Calculated properties

trigonal K1 Li2 Lu1 Sb2 (No. 164), magnesium-for-lithium substitution, 1 out of 18 by r2SCAN meta-GGA → substitution energy 1.23 eV
cubic La1 Mg4 Y1 (No. 216), silver-for-magnesium substitution, 1 out of 32 by r²SCAN+SOC (remark: doubtful: it includes the strain energy of another functional's geometry) → substitution energy -0.28 eV
Na3Ca3InP4 (P63mc), Sr substituting for Na, 1 in 12 by r²SCAN+D4 → substitution energy -0.03 eV
tetragonal Cd1 Cu2 Ge1 Te4 (No. 121), tin-for-cadmium substitution, 1 out of 5 by DFT-LDA (remark: doubtful: it includes the strain energy of another functional's geometry) → substitution energy 0.74 eV
orthorhombic Al6 Fe1 (No. 63), germanium-for-aluminum substitution (site 2 of 3), 1 out of 24 by r²SCAN+rVV10+SOC (remark: doubtful: it includes the strain energy of another functional's geometry) → substitution energy 0.70 eV
TaMoS3Se (R3m), Te substituting for Se, 1 in 4 by optB88-vdW → substitution energy 0.82 eV
tetragonal SiS2 (No. 122), indium-for-silicon substitution, 1 out of 16 by r2SCAN meta-GGA → substitution energy 1.87 eV
orthorhombic Ba1 Sc2 Te4 (No. 63), lead-for-scandium substitution, 1 out of 8 by r²SCAN+rVV10 → substitution energy 3.28 eV
rhombohedral S2 Se1 Y4 (No. 166), phosphorus-for-sulfur substitution, 1 out of 8 by HSE06 hybrid DFT → substitution energy 0.50 eV
tetragonal N5 Ta4 (No. 87), selenium-for-nitrogen substitution (5-fold site), 1 out of 20 by rMS-RPBEl (remark: doubtful: it includes the strain energy of another functional's geometry) → substitution energy 3.79 eV
SrMgZnGa2 (I-4m2), Cd substituting for Ga, 1 in 10 by HSE06 hybrid DFT → substitution energy 0.57 eV
orthorhombic ordered Ga0.8Al0.2Sb (No. 22), silicon-for-antimony substitution (site 3 of 3), 1 out of 15 by DFT (PBEsol) → substitution energy 0.41 eV
Cs2MnFeC6N6 (I4/mmm), B substituting for C, 1 in 12 by DFT-LDA (remark: doubtful: it includes the strain energy of another functional's geometry) → substitution energy -0.22 eV
monoclinic P2 Se1 (No. 11), silicon-for-phosphorus substitution (next to 3 P), 1 out of 16 by DFT-LDA (remark: doubtful: it includes the strain energy of another functional's geometry) → substitution energy 0.65 eV
tetragonal Se5 Sr4 Y1 (No. 87), zirconium-for-strontium substitution, 1 out of 16 by optB88-vdW (remark: doubtful: it includes the strain energy of another functional's geometry) → substitution energy 2.64 eV
trigonal Al2 C4 W3 Zr3 (No. 156), tantalum-for-zirconium substitution (site 2 of 3), 1 out of 12 by SOGGA (remark: doubtful: it includes the strain energy of another functional's geometry) → substitution energy 0.18 eV
cubic Ba1 P3 Zn3 (No. 223), magnesium-for-zinc substitution, 1 out of 12 by DFT-LDA (remark: doubtful: it includes the strain energy of another functional's geometry) → substitution energy -0.23 eV
orthorhombic Nb1 Si6 Ti5 (No. 71), aluminum-for-silicon substitution (site 1 of 3), 1 out of 12 by r²SCAN+SOC (remark: doubtful: it includes the strain energy of another functional's geometry) → substitution energy 0.06 eV
orthorhombic Fe2 Rb1 Te3 (No. 20), rhodium-for-iron substitution, 1 out of 8 by DFT (PBEsol) → substitution energy -0.22 eV
Sn2GeSi3N8 (Cm), C substituting for N (site 1 of 6), 1 in 16 by r²SCAN+rVV10 (remark: doubtful: it includes the strain energy of another functional's geometry) → substitution energy 3.43 eV
cubic Cu1 In1 Ni4 (No. 216), zinc-for-nickel substitution, 1 out of 16 by OFR2 (remark: not the ground state; doubtful: it includes the strain energy of another functional's geometry) → substitution energy -0.15 eV
monoclinic B1 S3 Tl3 (No. 11), arsenic-for-sulfur substitution (site 2 of 2), 1 out of 12 by HSE06 hybrid DFT (remark: doubtful: it includes the strain energy of another functional's geometry) → substitution energy 2.38 eV
Ga7AlP7As (Cm), Ge substituting for P (site 1 of 7), 1 in 14 by MACE-MPA-0+D3(BJ) (machine-learned potential) → substitution energy 1.21 eV
ordered Hf0.5Ti0.5S2, niobium-for-hafnium substitution in a sheet, 1 out of 6 by DFT (PBEsol) (remark: doubtful) → substitution energy 1.65 eV
monoclinic C6 Nb1 Ta2 W3 (No. 8), hafnium-for-tungsten substitution (site 2 of 3), 1 out of 6 by DFT (PBEsol) → substitution energy 0.42 eV
rhombohedral B2 Cd1 Ge1 O6 (No. 148), antimony-for-cadmium substitution, 1 out of 4 by LAK (remark: doubtful: it includes the strain energy of another functional's geometry) → substitution energy 4.19 eV
rhombohedral Mg1 O4 Ti2 (No. 160), selenium-for-oxygen substitution (site 4 of 4), 1 out of 16 by DFT (PBEsol) → substitution energy 5.04 eV
trigonal Se4 Sn1 Ti1 (No. 164), aluminum-for-tin substitution, 1 out of 6 by r²SCAN+D3(BJ)+SOC → substitution energy -0.77 eV
orthorhombic Au1 Fe3 O1 (No. 63), boron-for-oxygen substitution, 1 out of 6 by DFT (PBEsol) → substitution energy 1.54 eV
orthorhombic Ni3 Y1 Zn2 (No. 65), lanthanum-for-yttrium substitution, 1 out of 6 by r2SCAN meta-GGA → substitution energy 0.37 eV
cubic In1 Pd3 (No. 221), cobalt-for-palladium substitution, 1 out of 24 by HSE06 hybrid DFT → substitution energy -0.42 eV
tetragonal In6 La1 Y1 (No. 123), thallium-for-indium substitution (next to 8 In, 2 La and 2 Y), 1 out of 24 by vdW-DF3-opt2 (remark: doubtful: it includes the strain energy of another functional's geometry) → substitution energy 0.23 eV